| compound | space group | case | method | remark | magnetic moment per atom [μB per atom] |
|---|---|---|---|---|---|
| Rh<sub>4</sub>MnHf<sub>5</sub>(110) surface | P4/mmm | d<sub>slab</sub> = 4.5 Å | r²SCAN | - | 0.27 |
| MoCs<sub>2</sub>OF<sub>5</sub> | - | film, in (100) orientation,, ~10 Å thick ({110} of the parent cubic lattice) | HSE06 | - | 0.11 |
| SnZnCoRh | F-43m | - | HISS | - | 0.40 |
| Co<sub>2</sub>Fe | C2/m | - | SOGGA | - | 2.01 |
| GaNiRuMn | F-43m | - | OFR2 | - | 1.01 |
| Cu<sub>2</sub>Ni<sub>7</sub> | P-62m | - | r²SCAN | - | 0.50 |
| VCs<sub>2</sub>F<sub>4</sub>(100) surface | I4/mmm | d<sub>slab</sub> = 4.2 Å | r²SCAN | not the ground state | 0.43 |
| Pb<sub>2</sub>U | Cmmm | - | PBEsol+SOC | - | 0.78 |
| FeIn2Se4 | I-42m | (101) surface, 5.1 Å film | r²SCAN | - | 0.57 |
| FePdOTe(101) surface | P4/nmm | d<sub>slab</sub> = 3.5 Å | PBEsol+SOC | doubtful: the cells may differ in a second way, such as a distortion that only some of them made, so their differences needn't come from the stated change | 0.86 |
| CoFe<sub>6</sub> | I4/mmm | - | r²SCAN | - | 2.53 |
| NiGeO<sub>3</sub>(0001) surface | R-3 | d<sub>slab</sub> = 9.1 Å | HISS | - | 0.40 |